First-principles data

r²SCAN run on NO2Ta2 (#174) finished: theoretical band gap = 0.0 eV
r²SCAN run on AlB12Co2TiV3 (#44) finished: theoretical band gap = 0.0 eV
HSE run on MgNa2Sc2Te5 (#156) finished: theoretical band gap = 1.6 eV
r²SCAN run on AlNi2Sc (#194) finished: theoretical band gap = 0.0 eV